| compound | symmetry | case | theory | relative volume change [%] |
|---|---|---|---|---|
| GeSi3 | R3m | at 3 GPa | GGA-PBEsol | -3.132 |
| Hf3SnO8 | P-4m2 | at 2 GPa | r²SCAN | -1.070 |
| BaCuTiO4 | I4mm | at 4 GPa | GGA-PBEsol | -2.529 |
| SiIn | I-4m2 | at 2 GPa | GGA-PBEsol | -2.693 |
| ZnSn3O4 | P4mm | at 1 GPa | rev-vdW-DF2 | -4.049 |
| Li2SnWO6 | P4/m | at 10 GPa | GGA-PBEsol | -5.699 |
| ScVPSb | P63mc | at 5 GPa | GGA-PBE | -4.321 |
| ScCu2 | I4/mmm | at 5 GPa | GGA-PBEsol | -3.939 |
| CaZrIr6Si4 | P6/mmm | at 9 GPa | GGA-PBE | -3.921 |
| Hf2Ta3C5 | R-3m | at 4.5 GPa | GGA-PBE | -1.498 |
| CaSrZr2O6 | P4/mmm | at 15 GPa | GGA-PBEsol | -7.406 |
| AlBN2 | P-6m2 | at 2 GPa | PBE+D3(BJ) | -6.249 |
| W3MoO12 | I4mm | at 2 GPa | r²SCAN | -1.300 |
| SrScCu10 | P6/mmm | at 16 GPa | GGA-PBE | -11.65 |
| Nb3V2N5 | R-3m | at 4 GPa | GGA-PBEsol | -1.177 |
| PbCdTe2 | I4/mcm | at 4.5 GPa | r²SCAN | -8.491 |
| TaVO5 | I4mm | at 4 GPa | GGA-PBEsol | -2.638 |
| CaZn2Sb2 | P-3m1 | at 0.5 GPa | r²SCAN | -0.971 |
| SrAl2HfO6 | R32 | at 8 GPa | r²SCAN | -3.729 |
| Ga3Al2As3Sb2 | I-4m2 | at 3 GPa | GGA-PBE | -4.740 |
| Cs2SnClI5 | I4mm | at 1 GPa | GGA-PBE | -9.662 |
| Ti3Mo3Al2C4 | P-3m1 | at 12 GPa | r²SCAN | -5.277 |
| MoReS4 | P-6m2 | at 2 GPa | PBE+D3(BJ) | -3.198 |
| WMoCo3Ru3 | P-6m2 | at 20 GPa | GGA-PBE | -5.922 |
| Ca3BiTaO7 | I4mm | at 2 GPa | PBE+D3(BJ) | -4.220 |
| hexagonal potassium antimonide | - | at 2 GPa | r²SCAN | -11.12 |
| 4H-silicon carbide | P63mc | at 10 GPa | GGA-PBEsol | -4.064 |
| AlNbO4 (aluminum niobate) | P-4m2 | at 10 GPa | GGA-PBEsol | -4.558 |
| GeBiSbSe4 | I-4m2 | at 1.5 GPa | GGA-PBEsol | -2.485 |
| CdZn3SeTe3 | P3m1 | at 3 GPa | GGA-PBEsol | -5.266 |
| Al2NP | P3m1 | at 1.5 GPa | LDA | -1.209 |
| InAlSb2 | R3m | at 1 GPa | GGA-PBE | -2.206 |